Task: estimate the HISS + transition-state theory with a kT/h prefactor result for a regular Si-Si bond near the SiO$_{2}$/Si$_{0.75}$Ge$_{0.25}$(001) interface with Si$_{0.75}$Ge$_{0.25}$ strained to Si (1.5 Å into the Si0.75Ge0.25 from interface 1, total charge 0, reaction: Si-Si + H2O → Si-OH + H-Si) (remark: one path at one site in one model; a route with other bond changes is lower; more than one step, with one saddle converged; HSE06 and r2SCAN have different tops; not checked against measurements).
Answer: log10(k$_{f}$/s⁻¹) with zero-point energy correction at 125 °C -24.2, log10(k$_{f}$/s⁻¹) with zero-point energy correction at 400 °C -8.8, log10(k$_{reverse}$ [s⁻¹]) at 125 °C, incl. ZPE -25.2 and log10(k$_{reverse}$ [s⁻¹]) at 400 °C, incl. ZPE -9.4